Simulation summary

* RbTbGeBr6 (space group P312, trigonal): r2SCAN+rVV10 shifted to the HSE06 gap real part of the refractive index at 589 nm with the electric field perpendicular to c 2.01, n_c(589 nm) 1.95